DFT results

pristine ruthenium (0001) substrate, surface Ru atom (bonded to 9 Ru, and to O of the adsorbate; 0.1 Å above the adsorbate-free surface's top heavy atom) beside intact adsorbed SiMe3(OEt), θ = 0.99 nm⁻² / PBEsol ΔSCF on r2SCAN+rVV10 geometries (remark: its lab check passed, but had no case like this; at best metastable, as a reacted form is lower) / binding energy E_b of the ruthenium 3d5/2 level with respect to the Fermi energy after calibration to one experimental line: 279.79 eV / binding energy offset of the ruthenium 3d5/2 photoemission peak from the substrate's own peak: -0.21 eV
clean RuAl(110) slab, surface Ru atom (bonded to 6 Al and 4 Ru, and to 2 C of the adsorbate; 0.2 Å above the adsorbate-free surface's top heavy atom) beside intact adsorbed W(CO)6, θ = 1.00 nm⁻² / r2SCAN ΔSCF on r2SCAN+rVV10 geometries (remark: its lab check passed, but had no case like this; its calibration, in a metal, may not carry over; at best metastable, as a reacted form is lower) / binding energy E_b of the ruthenium 3d5/2 level with respect to the Fermi energy after calibration to one experimental line: 279.25 eV